First-principles data

Formula	System	Functional	Remark	NQCC C_Q for ¹⁷O [MHz]	Asymmetry parameter η of the electric field gradient tensor
InGaZnO₄ (amorphous, quench rate = 270 K/ps)	O atom (bonded to 2 Ga and 1 Zn; 3.99 Å from the defect) at interstitial H (charge +1; as a hydroxyl; nearest metals Ga at 2.3 Å, Ga at 2.5 Å, In at 3.2 Å, Ga at 3.4 Å and In at 3.5 Å)	r2SCAN	such values missed their lab check; a learned potential made the glass; includes a lasting rearrangement of the glass	6.09	0.64